DFT results

Q: What does ωB97M-V//ωB97X-D3(BJ) give for the gas-phase dissociative ionization e⁻ + AlMe3(NHMe2) → AlMe2(NHMe2) + CH3⁺ + 2 e⁻ (remark: not checked against measurements)?
A: The reaction threshold energy from thermochemistry at 0 K is 13.56 eV.

Task: estimate the DD-r2SCAN result for a Cr atom occupying a Zr lattice site (CrZr) in monoclinic ZrO2 (P21/c) (net spin 0 μB at charge +2 and 1 μB at charge +1) (remark: the same atoms are lower as another defect; the spin is unsure; a lower electronic state was found; the host also self-traps holes; such values missed their lab check).
Answer: vertical photoionization energy for hole emission from charge state +2 1.91 eV

Task: estimate the binary-encounter-Bethe (BEB) theory on Hartree-Fock orbitals with an ωB97M-V threshold result for gaseous BiI (name: bismuth monoiodide) (remark: not checked against measurements).
Answer: σ_ion (total, electron impact, 8 eV) 0.0679 Å², σ_ion (total, electron impact, 10 eV) 0.892 Å², σ_ion (total, electron impact, 12 eV) 2.42 Å², σ_ion (total, electron impact, 15 eV) 4.77 Å², σ_ion (total, electron impact, 20 eV) 7.42 Å² and σ_ion (total, electron impact, 30 eV) 10.1 Å²

Q: What does r2SCAN+rVV10 give for wurtzite Al0.67Sc0.33N with Hf on 2.08% of the cation sites and C on 2.08% of the anion sites (stress-free, one quasi-random Al31Sc16HfCN47 cell)?
A: The c-axis longitudinal speed of sound under open-circuit conditions is 8.49 km/s.